According to ωB97M-V//ωB97X-D3(BJ), the reactant adduct of the vapor-phase abstraction step Hf(CH3O)4 + CH3 → Hf(CH3O)3(HCHO) + CH4 (spin-1/2 state) (remark: not checked against measurements) has an enthalpy minus the summed enthalpies of the isolated reactants, all at 298 K of -8.4 kJ/mol. At the HSE06 (partly with r²SCAN force constants) + T-matrix and Boltzmann transport level, substitutional As on the Zn site (AsZn) in cubic zinc monoselenide (defect charge +1, carrier-phonon scattering not included) (remark: the same calculation in r2SCAN missed its lab check on dopants that give free carriers; the defect's scattering is probably a little low; from a small supercell, whose images affect the defect strongly) shows a lattice thermal conductivity κL (300 K, 1e17 defects/cm³) of 17.5 W m⁻¹ K⁻¹, a κph (T = 300 K, n_def = 1 × 10¹⁸ cm⁻³) of 17.3 W m⁻¹ K⁻¹, a lattice thermal conductivity κl (300 K, 1e19 defects/cm³) of 15.5 W m⁻¹ K⁻¹, a lattice contribution to the thermal conductivity at 300 K with 1 × 10²⁰ defects per cm³ of 9.95 W m⁻¹ K⁻¹ and a κph (T = 300 K, n_def = 1 × 10²¹ cm⁻³) of 4.05 W m⁻¹ K⁻¹. At the LAK ΔSCF on r²SCAN geometries level, an In atom (with a share of the trapped electrons; neighbours O at 2.17, 2.30, 2.33 and 2.58 Å; nearest metal In at 3.02 Å; 1.56 Å from the defect) at an O vacancy holding one H (charge -1; as H on metal; the missing O was bonded to 2 In and 1 Ga; nearest metals In at 1.6 Å, In at 2.1 Å, Ga at 2.4 Å, Zn at 3.6 Å and In at 3.9 Å) in amorphous In-Ga-Zn-O (In:Ga:Zn = 10:1:1) (remark: not checked against measurements; a learned potential made the glass; it may ionize in a larger cell; metals trap two of the electrons, and in HSE06 such forms are almost never as stable as charge +1; without the cell's charged background, about 0.2 eV higher per unit of positive charge) shows a XPS chemical shift ΔEb of the In 3d level relative to its mean in the defect-free film of -0.13 eV. At the r²SCAN on r²SCAN+rVV10 geometries level, a C atom (in C6H18N3Sn; bonded to 3 H and N; one of 6 alike) of the adsorbed product of the step O-H* + Sn(NMe2)4 → O-Sn(NMe2)3* + HNMe2 on hydroxylated monoclinic HfO2(-111) surface (2.3 terminal OH/nm², 2.3 bridging OH/nm²) (0.76 nm⁻² coverage) (remark: the product may have lower forms) shows a ground-state Bader charge of C of 0.33 e, a Q_Bader of C (final state, incl. core-hole charge) of -0.82 e, a Bader electrons gained by the adsorbate upon core-hole creation (overestimates the charge transfer) of 0.15 and a highest minus lowest initial-state C 1s core-level shift (CLS) among like atoms of 0.39 eV. At the harmonic transition-state theory on r²SCAN+rVV10//rev-vdW-DF2 level, the reaction Rh(EtCp)(chd)* → Rh(cyclo[CH2CHCHCHCHCH])(EtCp)* + H* on Rh(111) precovered with 7.6 CO per nm² (1.57 nm² cell, chd: 1,3-cyclohexadiene) (remark: the same calculation in rev-vdW-DF2 missed its lab check on clean surfaces' barriers; the slab's lower magnetic state isn't used; may be too fast, as any rise to the separated fragments isn't counted) shows a log10(k1/s⁻¹), forward step, T = 200 °C of 3.9, a log10(k1/s⁻¹), forward step, T = 300 °C of 5.5 and a log10(k1/s⁻¹), forward step, T = 400 °C of 6.7. At the DFT-r2SCAN level, a S–F defect pair (S_{C}–F_{i}) in 4H-carborundum (4H polytype, charge +1, on the C site with 4 Si at 1.88 to 1.90 Å, atom: Si with 3 C at 1.87 to 1.88 Å, 1 F at 1.91 Å and 1 S at 2.25 Å, 1.9 Å from the defect) shows a ground-state Bader charge of Si of 2.74 e and a Bader charge difference Δq of Si (defective minus pristine crystal) of 0.01 e. According to HISS + one-dimensional multiphonon theory with HSE06 coupling, substitutional Os on the Ti site (OsTi) in rutile titanium(IV) oxide (N↑ − N↓ equivalent to 0 μB at q = +4 and 1 μB at q = +3) (remark: an unsure charge correction; depends on the cell's size; the host also self-traps holes; other routes probably dominate; such values missed their lab check badly, and real capture can be far faster) has a direct nonradiative multiphonon hole capture cross section at T = 300 K, initial charge state +3 of 1e-18 cm². At the HISS level, an O vacancy close to the o-HfO2(100)/a-Al2O3 heterointerface (z = 0.1 Å into a-Al2O3 (z = 0 at interface 2), bonding neighbors: 2 Al, 2 Hf) (remark: one site in one model; a lower structure may be missing; the same calculation in HSE06 missed its lab check) shows a thermodynamic transition level (+2/0) with respect to the valence band maximum of orthorhombic HfO2 of 4.97 eV. At the r²SCAN with semicore states level, an O atom (bonded to 3 Ga at 1.91 to 2.07 Å) in amorphous Ga-Zn mixed oxide with a molar Ga-to-Zn ratio of 5:1 (undefected host, quenched structure no. 6) (remark: such values missed their lab check; a learned potential made the glass) shows a C_Q(¹⁷O) of 4.72 MHz. At the RPBE on r²SCAN+rVV10 geometries level, a short-circuited TiN(111)/Hf0.5Zr0.5O2(001)/TiN(111) capacitor with a polar Pca2_1 film and Ti-terminated electrodes (8 cation planes thick, ordered alloy, rock-salt TiN strained to fit the film, abrupt single-domain model, polarization counted from cubic fluorite, with Ru in place of the metal of the electrode's first plane at its top interface) (remark: not checked against measurements) shows a ΦBn(P↑) − ΦBn(P↓), averaged over both interfaces of 0.98 eV and an up-polarity energy with respect to down polarity of -1.26 J/m^2. At the G0W0@ωB97X-D3(BJ)//ωB97X-D3(BJ) level, gaseous RuH2Cl (name: chlorodihydridoruthenium) (remark: not checked against measurements; a species has a lower, rearranged form) shows an ionisation energy of occupied level 13, counted from the highest, degenerate levels grouped of 13.0 eV and an ionisation energy of occupied level 14, counted from the highest, degenerate levels grouped of 24.1 eV. According to B3LYP-D4/C-PCM, the second intermediate in the aqueous cleavage of the Si-O bond of Si(OSiH3)(OH)2-OH (a cluster model of SiO2) by two HF (3 further explicit waters, etchant at 1 mol/L, its parts already together, associative path; at this point: adduct) has an interatomic distance r(Si-O) for the bond to the departing group of 1.677 angstrom, a d(Si–F) of the new bond of 1.710 angstrom and an angle between the newly bound group and the leaving group at the reaction center of 92 degrees. According to RPBE on rescaled r²SCAN geometries, interstitial C paired with Si substituting for Cu in copper dialuminide (No. 140) (θ-type cell of 96 sites, r = 3.22 Å, zero common host neighbours, 4 Al around C) (remark: not checked against measurements; the lone Si has another site of nearly the same energy; may not be converged with the k-mesh) has a binding energy of the complex (positive if association is favoured) of -0.007 eV. At the LC-ωPBE-D3(BJ)/SMD//B3LYP-D4 level, Si–O bond cleavage in SiF3-OSiF3 (a cluster model of SiO2) by H3PO4 in aqueous solution (with 3 extra explicit water molecules and 1 M etchant, via an associative route) (remark: this method missed its lab check) shows a Gibbs free energy of the reactant complex relative to the separated reactants at 25 °C of 19.7 kJ/mol, a ΔG‡(TS1) vs. separated reactants (Si–O formation + H transfer, 25 °C) of 18.2 kJ/mol, a Gibbs free energy of the first intermediate (adduct) relative to the separated reactants at 25 °C of -3.2 kJ/mol, a ΔG‡(TS2) with respect to the separated reactants for Si–O bond formation at 25 °C of 17.5 kJ/mol, a relative Gibbs energy of the adduct INT2 (25 °C, separated reactants as zero) of -9.3 kJ/mol and a ΔG of TS3 vs. separated reactants (Si-O bond breaking, 2 H transfers, 25 °C) of 31.0 kJ/mol. At the r²SCAN-D4//ωB97X-D3(BJ) level, the protonolysis reaction HfCl4(g) + CH3CH2OH(g) → Hf(CH3CH2O)Cl3(g) + HCl(g) (remark: the same calculation in ωB97M-V missed its lab check on transition metals' reaction enthalpies) shows an enthalpy of reaction at 298 K of -6.5 kJ/mol. At the ωB97M-V/SMD//B3LYP-D4 with no outer waters level, the aqueous conversion of [Sb(C6H4O7)(H2O)2]⁻ (roughly square pyramidal, singlet, ligand bound by 1 alcohol O and 2 carboxyl O) to [Sb(C6H5O7)(OH)]⁻ (seesaw, singlet, ligand bound by 1 alcohol O and 2 carboxyl O, protonated at carboxyl O) (balanced by liquid water; ligand, in any protonation state: citrate) (remark: not checked against measurements) shows a standard Gibbs energy change at 25 °C of -7.4 kJ/mol.